| formula | symmetry | case | functional | theoretical energy gap [eV] |
|---|---|---|---|---|
| tetragonal Mg<sub>5</sub>Au<sub>4</sub>Ge(101) slab | P4/mmm, #123 | 9.5 Å film | HISS | 0.00 |
| Sc2Ni6Si | - | (100) film, about 8 Å thick (on the ordered crystal's own axes), with Co for the outermost Ni | DFT-HSE06 | 0.00 |